Crystal & Space group & Case & Functional & Remark & Adsorption energy of CO in the RPA [eV] \\
\hline
Ruddlesden-Popper Sr$_{2}$TiO$_{4}$(001) slab & - & sites: 1 & RPA, on RPBE's structures & - & 0.05 \\
Ni3Al2Si3 & R3m & (0001) surface & RPA, on RPBE's structures & - & -0.31 \\
Sc$_{2}$Hf$_{5}$NbN$_{8}$(001) slab & I4/mmm, no. 139 & sites: 2 & RPA, on RPBE's structures & - & -1.20 \\
Mg$_{2}$Ir$_{6}$B(111) slab & Fm$\bar{3}$m, no. 225 & - & RPA, on RPBE's structures & - & -1.91 \\
HfTi3Ru4 & Im-3m & (110) surface, sites: 2 & RPA, on RPBE's structures & - & -1.87 \\
Nb$_{2}$C(0001) slab & P$\bar{3}$m1, no. 164 & sites: 2 & RPA, on RPBE's structures & - & -2.17 \\
NiBe(110) slab & Pm$\bar{3}$m, no. 221 & sites: 2 & RPA, on RPBE's structures & - & -1.40 \\
PdAg$_{4}$Au$_{7}$(0001) slab & P3m1, no. 156 & sites: 1 & RPA, on RPBE's structures & - & -0.02 \\
NiGaGe(0001) slab & R$\bar{3}$m, no. 166 & sites: 2 & RPA, on RPBE's structures & - & -0.45 \\
HfPt$_{5}$Bi$_{2}$(001) slab & I4/mmm, no. 139 & sites: 2 & RPA, on RPBE's structures & - & -0.04 \\
Pt$_{3}$Te$_{8}$(10$\bar{1}$1) slab & R$\bar{3}$, no. 148 & - & RPA, on RPBE's structures & relaxed again to a volume 8% larger than its try's & -0.35 \\
YInAs(001) slab & P4/nmm, no. 129 & sites: 1 & RPA, on RPBE's structures & - & -0.36 \\